{"formula": "MnPd4 (110) surface", "sg": "I4/m, no. 87", "case": "12.9 Å film", "xc": "N12", "remark": "not the ground state", "net spin moment [μB per atom]": 0.97}
{"formula": "Mn5FeCo6 (010) surface", "sg": "Cmmm, no. 65", "case": "17.9 Å film", "xc": "HISS", "remark": "doubtful: the cells may be in different spin or electronic states, so their differences needn't come from the stated change", "net spin moment [μB per atom]": 2.65}